Computed values

Q: What does MACE-MPA-0 (machine-learned potential) give for neutral interstitial hydrogen in hexagonal N4 Nb2 Ta1 Zr1 (No. 187) (32-atom cell, from the pure elements)?
A: The defect formation energy is 1.03 eV.